Computed values

| Formula | Symmetry | Method | Remark | Heat of formation [eV atom⁻¹] |
|---|---|---|---|---|
| ReWS2Se2 | P-3m1, No. 164 | rSCAN | doubtful: it includes the strain energy of another functional's geometry | -0.50 |
| RbTlH2 | P4/mmm, No. 123 | PET-OMat-S (machine-learned potential) | - | 0.20 |